Calculated properties

LDA gives LiSn3O4 (Cmmm) (at 20 GPa) a D(E) averaged from about 0.2 eV below to about 0.2 eV above E_F of 0.258 states/eV per atom.